DFT results

With r2SCAN molecular dynamics, we obtain for the recoil ejection of Fe from the surface of clean Fe(100) surface (kick along the outward normal to the Fe atom, which has 9 Fe-Fe bonds to the surface and is outermost, 0.65 nm² cell at 0 K, one trajectory after a recoil of 5.865 eV) a force on Fe at 137.11 fs (positive back toward the surface) of 0.34 eV/Å and a force on Fe at 170.74 fs (positive back toward the surface) of 0.24 eV/Å.